First-principles data

compound	space group	system	functional	result
trigonal AlAsSiSe	P3m1	-	rVV10	mh* (harmonic average over directions) 0.276 mₑ; GH 19.50 GPa; Hill Young's modulus EH 49.10 GPa; elastic constant C11 110.1 GPa; elastic constant C12 25.60 GPa
rhombohedral SiB	R3m	with the lattice vectors of AlB	HISS	theoretical band gap 0.00 eV